Calculated properties

formula, symmetry, case, method, remark, result
zinc-blende Si₀.₅Ge₀.₅, "F4̄3m, cubic", "point defect Zn_{Si}, an ordered alloy, net spin 2 μB at charge 0 and 1 μB at charge -1", HSE06, the spin is unsure; depends on the cell's size; such values missed their lab check, free-to-bound emission linewidth at 0 K (electron capture in charge state 0) 0.08 eV; FWHM at 0 K of the luminescence from hole capture by a centre of charge -1 0.05 eV
alpha-GaN, -, "point defect Feᵢ, net spin 4 μB at charge +2 and 3 μB at charge +1", HISS, such values missed their lab check, free-to-bound emission linewidth at 0 K (electron capture in charge state +2) 0.44 eV; FWHM at 0 K of the luminescence from hole capture by a centre of charge +1 0.41 eV
c-Si, -, "As_{Si}-Nᵢ complex, net spin 0 μB at charge +2 and 1 μB at charge +1", DD-r2SCAN, one charge is never the lowest (negative U); the pair isn't bound at some charges; such values missed their lab check, free-to-bound emission linewidth at 0 K (electron capture in charge state +2) 0.07 eV
alpha-Al₂O₃, -, "Si_{Al}-Hᵢ complex, net spin 1 μB at charge +1 and 0 μB at charge 0, in a metastable form at charge 0", DD-r2SCAN, one charge is never the lowest (negative U); such values missed their lab check, free-to-bound emission linewidth at 0 K (electron capture in charge state +1) 0.88 eV; FWHM at 0 K of the luminescence from hole capture by a centre of charge 0 0.93 eV
rutile SnO2, P42/mnm, "vanadium (V, which isn't a vacancy) on Sn's site, net spin 1 μB at charge +2 and 0 μB at charge +1", HISS, such values missed their lab check, free-to-bound emission linewidth at 0 K (electron capture in charge state +2) 0.51 eV
cubic Y₂O₃, "Ia3̄, cubic", "point defect Ge_{Y}, on the Y site with 6 O neighbours at a mean 2.28 Å, net spin 0 μB at charge +1 and 1 μB at charge 0", HISS, one charge is never the lowest (negative U); one vibration describes it poorly; the host also self-traps holes; such values missed their lab check, FWHM at 0 K of the luminescence from hole capture by a centre of charge 0 0.46 eV
β-Si₃N₄, -, "V_{Si}-Hᵢ complex, net spin 1 μB at charge -2 and 0 μB at charge -3", DD-r2SCAN, one charge is never the lowest (negative U); such values missed their lab check, free-to-bound emission linewidth at 0 K (electron capture in charge state -2) 0.65 eV; FWHM at 0 K of the luminescence from hole capture by a centre of charge -3 0.52 eV
4H-SiC, -, "S_{C}-Nᵢ complex, on the hexagonal site of C, net spin 1 μB at charge 0 and 0 μB at charge -1, in a metastable form at charge -1", HISS, one charge is never the lowest (negative U); such values missed their lab check, FWHM at 0 K of the luminescence from hole capture by a centre of charge -1 0.51 eV